DFT results

Formula	Space group	Case	Functional	Remark	Result
monoclinic ZrO2	P21/c	substitutional gallium on the zirconium site next to substitutional chlorine on the oxygen site (Ga_Zr–Cl_O), charge +1, spin 1/2, on the O site with 3 Zr at a mean 2.09 Å, about C1 symmetry, nucleus: O with 3 Zr at 2.10 to 2.18 Å and 1 O at 2.26 Å, 2.26 Å from the atom with the most spin	DFT-HSE06	this charge is never the stable one	isotropic ¹⁷O HFCC -51.5 MHz; anisotropic ¹⁷O hyperfine coupling constant b (A∥ = a + 2b) -50.5 MHz; ¹⁷O quadrupole coupling constant -4.50 MHz; EFG asymmetry parameter η 0.26; spin density integrated over the atom's Voronoi cell 0.308 electrons; Ns↑ − Ns↓ in the atom's PAW sphere 0.008 electrons
alpha-Al2O3	R-3c	Mg on Al's site next to N on O's site, charge +1, spin 1/2, about C1 symmetry, nucleus: O with 4 Al at 1.84 to 2.01 Å, 2.59 Å from the atom with the most spin	DFT-HSE06	-	isotropic ¹⁷O HFCC -11.8 MHz; anisotropic ¹⁷O hyperfine coupling constant b (A∥ = a + 2b) -6.91 MHz; ¹⁷O quadrupole coupling constant 2.26 MHz; EFG asymmetry parameter η 0.33; spin density integrated over the atom's Voronoi cell 0.037 electrons; Ns↑ − Ns↓ in the atom's PAW sphere 0.002 electrons
o-HfO2	Pca21	substitutional nitrogen on the oxygen site next to substitutional magnesium on the hafnium site (N_O–Mg_Hf), charge +2, spin 1/2, on the O site with 3 Hf at a mean 2.10 Å, about C1 symmetry, nucleus: O with 1 N at 1.36 Å, 2 Hf at 2.24 to 2.39 Å and 1 Mg at 2.36 Å, 1.36 Å from the atom with the most spin	r2SCAN on HSE06 geometries	the electron may be partly the host's own; in a test radical the isotropic part was over 25% off the all-electron value	isotropic ¹⁷O HFCC -25.9 MHz; anisotropic ¹⁷O hyperfine coupling constant b (A∥ = a + 2b) -24.6 MHz
HfZrO4	Pc	F on O's site next to W on Hf's site, polar orthorhombic phase, Hf and Zr in alternate (001) planes, charge -1, spin 1, on the O site with 2 Hf and 1 Zr at a mean 2.11 Å, about C1 symmetry, nucleus: O with 1 W at 2.05 Å, 1 Hf at 2.11 Å and 2 Zr at 2.13 to 2.22 Å, 2.05 Å from the atom with the most spin	PBEsol on HSE06 geometries	-	isotropic ¹⁷O HFCC 1.34 MHz; anisotropic ¹⁷O hyperfine coupling constant b (A∥ = a + 2b) 2.55 MHz; ¹⁷O quadrupole coupling constant -1.79 MHz; spin density integrated over the atom's Voronoi cell 0.070 electrons